| crystal | space group | system | theory | remark | result |
|---|---|---|---|---|---|
| monoclinic HfO2 | P21/c, no. 14 | (La_Hf–Al_Hf) defect complex, charge -2, atom: Hf with 7 O at 2.06 to 2.30 Å, 3.3 Å from the defect | PBEsol ΔSCF on r²SCAN geometries | such values missed their lab check, which had only other elements; the frozen core may make Hf's shifts 10 to 20% too large | Hf 4f core-level binding energy shift from the defect-free crystal -0.70 eV |
| amorphous HfO2 on amorphous Al2O3 | - | Hf atom (bonded to 5 O at 1.89 to 2.37 Å; 1.7 Å from the defect's centre; 0.5 Å into the amorphous HfO2 from the interface) at an O vacancy (charge 0; 0.5 Å into the amorphous HfO2 from the interface) in a stack | r²SCAN ΔSCF on HSE06 geometries | atoms' shifts narrowly missed their lab check; one small model of the interface; the frozen core made Hf's shifts 21% too large in test molecules | ΔE_B(Hf 4f) referenced to the average line position inside the a-HfO2 layer without the defect -0.39 eV |
| sapphire (Al2O3) | - | (O_i–Hf_Al) defect complex, charge +1, atom: Hf with 7 O at 1.99 to 2.25 Å, part of the defect | r²SCAN ΔSCF | such values missed their lab check, which had only other elements; the frozen core may make Hf's shifts 10 to 20% too large | ΔE_B(Hf 4f) relative to Hf_Al (q = +1) -0.15 eV; initial-state contribution to the Hf 4f core-level shift relative to substitutional Hf on the Al site in charge state +1 -0.07 eV; final-state screening term in ΔE_B(Hf 4f) relative to Hf_Al(q = +1) -0.08 eV |
| cubic Y2O3 | Ia-3, no. 206 | (O_i–Hf_Y) defect complex, charge +1, on the Y site with 6 O at 2.25 to 2.33 Å, atom: Hf with 7 O at 2.10 to 2.19 Å, part of the defect | r²SCAN ΔSCF | such values missed their lab check, which had only other elements; the frozen core may make Hf's shifts 10 to 20% too large | ΔE_B(Hf 4f) relative to Hf_Y (q = +1) -0.10 eV; initial-state contribution to the Hf 4f core-level shift relative to substitutional Hf on the Y site in charge state +1 -0.09 eV; final-state screening term in ΔE_B(Hf 4f) relative to Hf_Y(q = +1) -0.01 eV |
| amorphous HfO2 on monolayer WSe2 | - | Hf atom (bonded to 5 O at 1.96 to 2.16 Å; 2.2 Å from the defect's centre; 2.1 Å into the amorphous HfO2 from the interface) at an O vacancy (charge +2; 4.2 Å into the amorphous HfO2 from the interface) in a stack | PBEsol ΔSCF on HSE06+D3(BJ) geometries | atoms' shifts narrowly missed their lab check; one small model of the interface; atoms move off their sites; the frozen core made Hf's shifts 21% too large in test molecules | ΔE_B(Hf 4f) referenced to the average line position inside the a-HfO2 layer without the defect 0.28 eV; Hf 4f initial-state shift with respect to the average binding energy in the interior of the amorphous HfO2 without the defect 0.30 eV; final-state contribution to the Hf 4f core-level shift relative to the mean line inside defect-free amorphous HfO2 -0.02 eV |
| a-HfO2-coated a-InGa3Zn2O8 | - | Hf atom (bonded to 6 O at 1.98 to 2.22 Å; 2.0 Å from the defect's centre; at the interface) at an O vacancy with added 2 H (charge +4; 1.0 Å into the amorphous HfO2 from the interface) in a stack | r²SCAN ΔSCF on HSE06 geometries | atoms' shifts narrowly missed their lab check; one small model of the interface; includes a wider rearrangement of the stack; the passivant doesn't stay bonded at the defect; the frozen core made Hf's shifts 21% too large in test molecules | Hf 4f BE shift vs. the same atom without the defect 0.97 eV |
| monoclinic HfO2(001) film on an amorphous SiO2 substrate | - | Hf atom (bonded to 6 O at 2.02 to 2.64 Å and 1 Si at 2.69 Å; 1.9 Å from the defect's centre; 1.1 Å into the monoclinic HfO2 from the interface) at an O vacancy (charge -1; spin moment 1 μB; 0.6 Å into the amorphous SiO2 from the interface) in a stack | HSE06 ΔSCF | atoms' shifts narrowly missed their lab check; one small model of the interface; the mean of any spin-split line; the frozen core made Hf's shifts 21% too large in test molecules | Hf 4f binding energy shift with respect to the average peak position within the monoclinic HfO2 without the defect -1.68 eV |
| HfZrO4 | Pc | N on O's site next to Y on Zr's site, polar orthorhombic phase, Hf and Zr in alternate (001) planes, charge 0, on the O site with 2 Hf at 2.04 to 2.13 Å and 1 Zr at 2.17 Å, atom: Hf with 6 O at 2.05 to 2.21 Å and 1 N at 2.14 Å, 2.1 Å from the defect | PBEsol ΔSCF on r²SCAN geometries | such values missed their lab check, which had only other elements; the frozen core may make Hf's shifts 10 to 20% too large | Hf 4f core-level binding energy shift from the defect-free crystal -0.31 eV |
| amorphous HfO2 film on a monolayer of WS2 | - | Hf atom (bonded to 5 O at 1.99 to 2.18 Å and 1 Hf at 3.56 Å; 2.0 Å from the defect's centre; 5.1 Å into the amorphous HfO2 from the interface) at an O vacancy (charge +1; spin moment 1 μB; 3.2 Å into the amorphous HfO2 from the interface) in a stack | PBEsol ΔSCF on HSE06+D3(BJ) geometries | atoms' shifts narrowly missed their lab check; one small model of the interface; the mean of any spin-split line; the frozen core made Hf's shifts 21% too large in test molecules | ΔE_B(Hf 4f) referenced to the average line position inside the a-HfO2 layer without the defect 0.12 eV |
| HfO2/Ge(001) interface | - | Hf atom (bonded to 6 O at 1.95 to 2.40 Å and 1 F at 2.43 Å; bonded to the added F; 2.2 Å into the amorphous HfO2 from the interface) at a Ge dangling bond (backed by three Ge) with added F (charge 0; at the interface) in a stack | r²SCAN ΔSCF on HSE06 geometries | atoms' shifts narrowly missed their lab check; one small model of the interface; the frozen core made Hf's shifts 21% too large in test molecules | ΔE_B(Hf 4f) referenced to the average line position inside the a-HfO2 layer without the defect 0.60 eV |
| TiN(111)/m-HfO2(001)/TiN(111) stack | - | Hf atom (bonded to 5 O at 2.05 to 2.22 Å; 2.1 Å from the defect's centre; 2.8 Å into the monoclinic HfO2(001) from the electrode's outer plane) at an O vacancy (4.5 Å into the monoclinic HfO2(001) from the electrode's outer plane) in a stack | PBEsol ΔSCF on r²SCAN geometries | atoms' shifts narrowly missed their lab check; one small model of the interface; without the defect, a final state screened by an electron from the metal, up to 1 eV under the poorly screened one; a final state screened by an electron from the metal, up to 1 eV under the poorly screened one; the frozen core made Hf's shifts 21% too large in test molecules | Hf 4f BE shift vs. the same atom without the defect -0.36 eV; initial-state Hf 4f binding energy shift relative to the same atom in the defect-free structure -0.21 eV; final-state contribution to the Hf 4f core-level shift relative to the same atom without the defect -0.15 eV |
| orthorhombic Hf0.5Zr0.5O2(100) on amorphous SiO2 | - | Hf atom (bonded to 6 O at 1.99 to 2.31 Å; 5.5 Å from the defect's centre; 1.4 Å into the orthorhombic Hf0.5Zr0.5O2 from the interface) at an O vacancy with added 2 H (charge +4; 0.4 Å into the amorphous SiO2 from the interface) in a stack | r²SCAN ΔSCF on HSE06 geometries | atoms' shifts narrowly missed their lab check; one small model of the interface; the alloy is an ordered stand-in; the passivant doesn't stay bonded at the defect; the frozen core made Hf's shifts 21% too large in test molecules | Hf 4f BE shift vs. the same atom without the defect 0.95 eV |
| monoclinic ZrO2 | P21/c, no. 14 | (La_Zr–Hf_Zr) defect complex, charge -1, atom: Hf with 7 O at 2.06 to 2.21 Å, part of the defect | HSE06 ΔSCF on r²SCAN geometries | such values missed their lab check, which had only other elements; the frozen core may make Hf's shifts 10 to 20% too large | ΔE_B(Hf 4f) relative to Hf_Zr (q = 0) -0.18 eV |
| a-HfO2-coated a-In3GaZn2O8 | - | Hf atom (bonded to 7 O at 2.05 to 2.52 Å; 4.7 Å from the defect's centre; 0.7 Å into the amorphous HfO2 from the interface) at an O vacancy with added H (charge +3; 1.1 Å into the amorphous In3GaZn2O8 from the interface) in a stack | r²SCAN ΔSCF on HSE06 geometries | atoms' shifts narrowly missed their lab check; one small model of the interface; includes a wider rearrangement of the stack; atoms move off their sites; the passivant doesn't stay bonded at the defect; the frozen core made Hf's shifts 21% too large in test molecules | Hf 4f BE shift vs. the same atom without the defect 0.59 eV |
| HfO2/SiO2 on Si0.5Ge0.5(001) strained to Si | - | Hf atom (bonded to 6 O at 1.95 to 2.48 Å; 0.8 Å into the amorphous SiO2 from the SiO2/HfO2 interface nearest the channel's lower face) in a stack | HSE06 ΔSCF | atoms' shifts narrowly missed their lab check; one small model of the interface; the alloy is an ordered stand-in; a final state kept from drawing electrons into an empty level; the frozen core made Hf's shifts 21% too large in test molecules; includes this model's interface dipole | Hf 4f chemical shift from the average binding energy in the bulk-like region of the amorphous HfO2 0.48 eV |
| HfO2/SiO2 dielectric stack on the (001) surface of Si0.75Ge0.25 constrained in plane to the Si lattice constant | - | Hf atom (bonded to 5 O at 1.89 to 2.19 Å; 2.8 Å into the amorphous HfO2 from the SiO2/HfO2 interface nearest the channel's lower face) in a stack | r²SCAN ΔSCF on HSE06 geometries | atoms' shifts narrowly missed their lab check; one small model of the interface; the alloy is an ordered stand-in; a final state kept from drawing electrons into an empty level; the frozen core made Hf's shifts 21% too large in test molecules | Hf 4f chemical shift from the average binding energy in the bulk-like region of the amorphous HfO2 -0.07 eV |
| orthorhombic Hf0.5Zr0.5O2 between TiN(111) electrodes | - | Hf atom (bonded to 4 O at 2.00 to 2.17 Å, 1 H at 2.24 Å and 1 Ti at 2.96 Å; bonded to the added H; 2.8 Å into the orthorhombic Hf0.5Zr0.5O2 from the electrode's outer plane that the polarization points away from) at interstitial H (1.8 Å into the orthorhombic Hf0.5Zr0.5O2 from the electrode's outer plane that the polarization points away from) in a stack | r²SCAN ΔSCF | atoms' shifts narrowly missed their lab check; one small model of the interface; the stack's own moments are left out; without the defect, a final state screened by an electron from the metal, up to 1 eV under the poorly screened one; a final state screened by an electron from the metal, up to 1 eV under the poorly screened one; the frozen core made Hf's shifts 21% too large in test molecules | Hf 4f BE shift vs. the same atom without the defect -0.02 eV |